DFT results

formula	case	theory	remark	result
OH-terminated α-cristobalite SiO<sub>2</sub>(101) bearing 4.9 single Si–OH groups per square nanometer	C atom (in C7H9O3Ru; bonded to 3 H and C) of the adsorbed product of the step O-Ru(EtCp)* + O3 → O-Ru(EtCpO3)* (earlier: Ru(EtCp)(dmpd) binds at O-H and loses dmpd as Hdmpd; dmpd = 2,4-dimethylpentadienyl), adsorbed at an areal density of 0.61/nm²	r2SCAN ΔSCF on r2SCAN+rVV10 geometries	not checked against measurements; the product may have lower forms	core-level C 1s binding-energy shift (relative to C bonded to 3 H and C in gaseous Ru(EtCp)(dmpd), 1.52 Å from its heavy neighbour) -0.32 eV; initial-state part of the C 1s shift (relative to C bonded to 3 H and C in gaseous Ru(EtCp)(dmpd), 1.52 Å from its heavy neighbour) 0.30 eV; final-state (screening) part of the C 1s shift (relative to C bonded to 3 H and C in gaseous Ru(EtCp)(dmpd), 1.52 Å from its heavy neighbour) -0.62 eV
F-terminated amorphous HfO<sub>2</sub> (6.7 F nm⁻²)	C atom (bonded to 3 H and C) of intact adsorbed acetic acid, adsorbed at an areal density of 0.84/nm²	PBEsol ΔSCF on r2SCAN+rVV10 geometries	not checked against measurements; one small patch, and a learned potential made the glass; the surface is metastable, as it has a lower form; at best metastable, as a reacted form is lower; a bond of the surface opens	C 1s CLS vs. the C site with 3 H and one C as bonded neighbors in gas-phase AcOH -0.05 eV
hydroxylated m-ZrO<sub>2</sub>(001) at a bridging OH coverage of 7.5 nm⁻²	C atom (in C6H16HfN2; bonded to 3 H and C; C-C 1.53 Å) of the adsorbed product of the step O-H* + O-Hf(NEtMe)3* → (O)2Hf(NEtMe)2* + HNEtMe (earlier: Hf(NEtMe)4 binds at O-H and loses NEtMe as HNEtMe), adsorbed at an areal density of 0.93/nm²	HSE06 ΔSCF on r2SCAN+rVV10 geometries	not checked against measurements; the product may have lower forms	C 1s binding energy shift relative to C bonded to 3 H and one C in gas-phase Hf(NEtMe)4 -0.68 eV